Task: estimate the MACE-MPA-0 (machine-learned potential) result for trigonal MgZn5O6 in P31m.
Answer: formation enthalpy -1.77 eV atom⁻¹

Q: What does PBEsol give for neutral Li in an interstitial position in triclinic Sn6GeSi5 in P1 (simulation box of 24 atoms)?
A: The theoretical energy gap between occupied and unoccupied states is 0.000 eV.

Task: estimate the r²SCAN+D3(BJ) result for a freestanding sheet of trigonal InGaS2 in P-3m1 (4L).
Answer: ionization potential 5.95 eV

Task: estimate the BLYP result for a neutral vacant Ge site in orthorhombic Sr2Ni2SiGe in Pmm2 (simulation box of 24 atoms).
Answer: N(E) within ~0.4 eV of E_F 0.727 states/eV per atom

Task: estimate the EAM (force field) result for a tetragonal CoNi2Cu(110) slab in P4mm (7.1-Å-thick slab).
Answer: surface energy γ 1.83 J/m²

Task: estimate the MS2 result for orthorhombic Al4PAs3 in Pmm2.
Answer: theoretical widest gap in the density of states around E_F 1.674 eV and theoretical energy gap between occupied and unoccupied states 1.674 eV

Q: What does PBE give for the (110) surface of CoPt2Ni in Pmmm (8.7 Å film)?
A: The theoretical bandgap is 0.00 eV.

Task: estimate the r2SCAN result for a tetragonal TiRu2Cu(110) slab in P4/mmm (8.7-Å-thick slab).
Answer: WF 4.50 eV